Calculated properties

We ran LAK on r2SCAN geometries on a Ga atom (bonded to 4 O; 3.94 Å from the defect) at an O vacancy (charge +2; the missing O was bonded to 3 Ga; nearest metals Ga at 1.9 Å, Ga at 2.2 Å, Ga at 2.3 Å, Ga at 3.0 Å and Ga at 3.5 Å) in amorphous Ga-Zn-O with Ga:Zn = 5:1 (remark: such values missed their lab check; a learned potential made the glass; the sign means little, as η is near 1) and found that its ⁷¹Ga quadrupole coupling C_Q (eQV_zz/h) is 16.6 MHz.